Computed values

At the PBE0-D3(BJ)//ωB97X-D3(BJ) level, the gas-phase dissociative electron attachment e⁻ + BMe(OiPr) → BMe + OiPr⁻ (remark: not checked against measurements) shows a thermochemical threshold energy at 0 K of 3.27 eV.
At the harmonic transition-state theory on RPBE//rev-vdW-DF2 level, the reaction Al(hfac)(CH3)* → Al(hfac)* + CH3* on Rh(211) (hfac: hexafluoroacetylacetonate) shows a log10 of the forward rate constant in s⁻¹ (200 °C) of 12.6, a log10 of the forward rate constant in s⁻¹ (300 °C) of 12.6, a log10 of the forward rate constant in s⁻¹ (400 °C) of 12.7 and a log10 of the backward rate constant in s⁻¹ (300 °C, per site at unit coverages) of 7.6.
According to r2SCAN on PBEsol geometries, a random distribution of nitrogen vacancies in cubic NZr [Fm-3m, cubic] (5.8 per 100 lattice sites, or 12% of the N sites) has a density of states at the Fermi level of 0.34 states/(eV atom).
At the HSE06 ΔSCF on r2SCAN+rVV10 geometries level, a surface O atom (bonded to H and Si, and to Al of the adsorbate; 0.1 Å above the adsorbate-free surface's top heavy atom) beside reacted AlMe3 (split into C2H7AlO (with OH from the slab, on O) and CH3 (on Si)) on Si(100)-(2×1) with every dimer capped by one OH and one H, the OH groups aligned on one side of the row (coverage 0.85 per nm²) (remark: its lab check passed, but had no case like this; other products may be lower) shows a core-level O 1s binding energy (from the vacuum level of the adsorbate-free surface, calibrated to one measured line) of 538.00 eV.
At the r²SCAN level, an O atom (bonded to 1 Ga and 2 Zn; to 3 Zn without the defect; 3.25 Å from the defect) at interstitial H (charge -1; as a hydroxyl; nearest metals Zn at 2.3 Å, Zn at 2.4 Å, Zn at 2.8 Å, Zn at 2.8 Å and In at 2.8 Å) in amorphous In-Ga-Zn oxide (In:Ga:Zn = 5:1:6) (remark: not checked against measurements; a learned potential made the glass; it may ionize in a larger cell; metals trap two of the electrons, and in HSE06 such forms are almost never as stable as charge +1; includes a lasting rearrangement of the glass; without the cell's charged background, about 0.2 eV higher per unit of positive charge; with the core hole its sign may differ) shows an initial-state O 1s binding-energy shift (relative to its element's mean in the defect-free film) of -0.02 eV and an initial-state O 1s binding-energy shift (relative to the same atom without the defect) of 0.69 eV.
At the harmonic transition-state theory on r2SCAN+rVV10//rev-vdW-DF2 level, the reaction Cu(acac)2* → Cu(CH3C(O)CHC(CH2)O)(acac)* + H* on Al-terminated θ-CuAl2(001) precovered with 15.9 Al per nm² (1.83 nm² cell, acac: acetylacetonate) (remark: the same calculation in rev-vdW-DF2 missed its lab check on clean surfaces' barriers; a bond is so stretched that an adsorbate may be little more than its pieces; an adsorbed state may be short-lived; it may split as it lands; may be too fast, as any rise to the separated fragments isn't counted) shows a log10 of the forward rate constant in s⁻¹ (200 °C) of 0.2, a log10 of the forward rate constant in s⁻¹ (300 °C) of 2.3 and a log10 of the forward rate constant in s⁻¹ (400 °C) of 3.8.
According to detailed balance with unit sticking on r2SCAN+rVV10//rev-vdW-DF2, adsorbed SiCl4 on Si-terminated CoSi2(111) (remark: the same calculation in rev-vdW-DF2 missed its lab check on binding energies) has a log10 of the desorption rate constant in s⁻¹ (200 °C) of 11.8, a log10 of the desorption rate constant in s⁻¹ (300 °C) of 12.4 and a log10 of the desorption rate constant in s⁻¹ (400 °C) of 12.8.
At the r2SCAN with HSE06 band edges level, interstitial manganese in wurtzite AlN (remark: a lower state may be missing; less sure for a partly filled d or f shell; an unsure finite-size correction; the host's gap may be too narrow) shows a transition level above valence band (+3/+2) of 0.93 eV and a transition level below conduction band (+3/+2) of 4.67 eV.
According to HSE06 ΔSCF on r2SCAN+rVV10 geometries, an F atom (bonded to Xe, and to Si of the surface) of intact adsorbed XeF2 on dehydrated amorphous SiO2 surface exposing strained silicon atoms and bearing 1.4 free OH groups per square nanometer (coverage 0.69 per nm²) (remark: not checked against measurements; one small patch, and a learned potential made the glass; the surface is metastable, as it has a lower form; at best metastable, as a reacted form is lower; less sure, as electrons probably drifted into a level that the hole pulls down) has a core-level F 1s binding-energy shift (relative to F bonded to Xe in gaseous XeF2) of 1.58 eV.
At the HSE06 on r2SCAN geometries level, an In atom (bonded to 5 O; 2.95 Å from the defect) at an O vacancy (charge 0; the missing O was bonded to 3 In; nearest metals In at 2.0 Å, Zn at 2.2 Å, In at 2.4 Å, In at 2.5 Å and In at 2.9 Å) in amorphous InGaZnO_x (In/Ga/Zn molar ratio 5/1/3) (remark: such values missed their lab check, which had only other elements; a learned potential made the glass; the structure isn't a minimum in HSE06; it may ionize in a larger cell) shows a quadrupole coupling C_Q of ¹¹⁵In of 263 MHz.
According to ωB97M-V//ωB97X-D3(BJ), the gas-phase dissociation SbOCl2 → SbOCl + Cl (remark: not checked against measurements) has a bond dissociation energy at 0 K of 1.82 eV.
According to r²SCAN, the Σ = 17 symmetrical [001] tilt boundary on the (530) plane in f.c.c. iridium (remark: not checked against measurements) has a work of separation of 4.61 J/m².
At the r²SCAN level, t-Hf0.5Zr0.5O2:Ga (P42/nmc) with 6.25% Ga on the cation sublattice and 1.56% charge-compensating V_O on the O sublattice (clamped to the polar phase's (001) plane at -3% biaxial strain, in its own lowest orientation, one quasi-random Hf15Zr15Ga2O63 cell) (remark: the same calculation in r2SCAN+rVV10 missed its lab check; the tetragonal cell is distorted, and is tetragonal only on average) shows a mean static permittivity (at fixed strain) of 32.3, a static permittivity normal to the film (at fixed strain, with its fourfold axis along the film's normal) of 17.9, a lowest principal static permittivity (at fixed strain) of 17.9, a middle principal static permittivity (at fixed strain) of 35.6 and a highest principal static permittivity (at fixed strain) of 43.3.
According to r²SCAN, a Zn atom (bonded to 5 O; to 4 O without the defect; 2.74 Å from the defect) at interstitial H (charge -1; as a hydroxyl; nearest metals Zn at 2.5 Å, Zn at 2.5 Å, Zn at 2.7 Å, Zn at 3.2 Å and Zn at 3.6 Å) in a-InGaZnO4 (low density, 5.53 g/cc) (remark: such values missed their lab check; a learned potential made the glass; it may ionize in a larger cell; metals trap two of the electrons, and in HSE06 such forms are almost never as stable as charge +1; includes a lasting rearrangement of the glass) has a quadrupole coupling C_Q of ⁶⁷Zn of -15.2 MHz and a field-gradient asymmetry η of 0.76.
According to PBEsol (partly with r2SCAN force constants) + T-matrix and Boltzmann transport, a vacancy on the P sublattice of zinc-blende BP [F-43m, cubic] (charge +1, no free-carrier scattering) (remark: the same calculation in r2SCAN missed its lab check on dopants that give free carriers; from a small supercell, whose images affect the defect strongly; a lower structure may have been missed; this charge state may not be the stable one) has a threshold defect concentration (lowering the lattice thermal conductivity at 300 K by 10%) of 1.8e+18 cm⁻³ and a threshold defect concentration (lowering the lattice thermal conductivity at 300 K by 50%) of 2.6e+19 cm⁻³.
At the RPBE//rev-vdW-DF2 level, CH3C(CH3)N(a) → CH3C(CH2)N(a) + H(a) on the Al-terminated (110) face of Al3Ta shows an activation barrier from the adsorbed reactant of 1.47 eV.
At the HSE06 on r2SCAN+rVV10 geometries level, wurtzite Al0.83Sc0.17N doped with 8.33% Ga on the cation sites (stress-free, one quasi-random Al36Sc8Ga4N48 cell, uniform polarization reversal through the layered hexagonal structure) (remark: not checked against measurements) shows a switching barrier of 172.3 meV per formula unit.
At the rev-vdW-DF2//r2SCAN+rVV10 level, the reaction EtOH → OEt* + H* (by O-H scission; EtOH = ethanol) on amorphous TiO2 with 4.1 OH/nm² (1.46 nm² cell) (remark: not checked against measurements; one patch of a glass that a learned potential made) shows a reaction energy (from the separated reactants to the adsorbed products) of -0.65 eV.
At the r²SCAN level, wurtzite GaN doped with 8.33% Lu on the cation sites ((0001) film at +1% biaxial strain, one quasi-random Ga44Lu4N48 cell, single domain) (remark: the same calculation in r2SCAN+rVV10 missed its lab check) shows a piezoelectric constant d33,f of a clamped film (along its normal) of 3.57 pm/V.
At the r2SCAN+rVV10 level, the reaction Si-H + HF → Si-F + H2 of one molecule with one Si-H bond in hydrogenated amorphous silicon carbonitride (SiCN:H) with 39% H (modelled as Si36N22C28H54) (at one 1.5 Å bond picked as typical, with the attacked Si bonded to 1 H, 1 N and 2 C, and the leaving H to 1 Si, with the molecule beside it, before it reacts) (remark: the glass is a bond-switching model) shows a distance from the attacked Si to the leaving H of 1.49 Å, a distance from the attacked Si to the molecule's F of 3.96 Å, a distance from the molecule's F to the transferred H of 1.00 Å and a distance from the leaving H to the transferred H of 2.80 Å.
At the optB88-vdW//rev-vdW-DF2 level, the HfSi(210) slab (bulk axes b < c < a) with a layer of C adatoms on its Si-terminated surface (1.07 nm² cell) (remark: not checked against measurements; the surface itself rearranges) shows a mean formation energy per adsorbate (0.9 per nm², against CH4(g) and H2(g)) of 2.00 eV, a mean formation energy per adsorbate (3.7 per nm², against CH4(g) and H2(g)) of 1.94 eV, a mean formation energy per adsorbate (5.6 per nm², against CH4(g) and H2(g)) of 1.93 eV, a mean formation energy per adsorbate (7.5 per nm², against CH4(g) and H2(g)) of 1.97 eV, a mean formation energy per adsorbate (8.4 per nm², against CH4(g) and H2(g)) of 1.98 eV and a mean formation energy per adsorbate (11.2 per nm², against CH4(g) and H2(g)) of 2.08 eV.
At the r2SCAN+rVV10//rev-vdW-DF2 level, SiH2Cl2 adsorbed on Si-terminated ZrSi2(021) (axes c < a < b) (remark: the same calculation in rev-vdW-DF2 missed its lab check on binding energies) shows a harmonic free energy of adsorption at 10 Pa (200 °C) of 0.74 eV, a harmonic free energy of adsorption at 10 Pa (300 °C) of 0.98 eV and a harmonic free energy of adsorption at 10 Pa (400 °C) of 1.22 eV.
According to r2SCAN on HSE06 geometries, interstitial hydrogen in bixbyite O3Y2 (charge 0, spin 1/2, about C3 symmetry, nucleus: Y with 6 O at 2.25 to 2.33 Å, 4.43 Å from the atom with the most spin, mean of 3 alike) (remark: this charge is never the stable one; the isotropic part lacks core polarization) has an isotropic ⁸⁹Y hyperfine coupling a of -2.18 MHz and an axial ⁸⁹Y hyperfine coupling b (A∥ = a + 2b) of -0.26 MHz.
At the LDA level, a parallel bilayer of WS2 sliding from AbA BcB to AbA CaC stacking (sites lettered from the bottom, anions in capitals) (remark: not checked against measurements) shows a lattice constant (fixed at the lone layer's) of 3.131 Å, a change in the electrostatic potential step (vacuum above minus below) of 159.8 mV, a switchable 2D polarization (half the magnitude of the change in the vertical dipole per area) of 0.707 pC/m, a sliding barrier of 17.58 meV per unit cell, a sliding barrier per area of 2.070 meV/Å² and a peak interlayer shear stress of 587 MPa.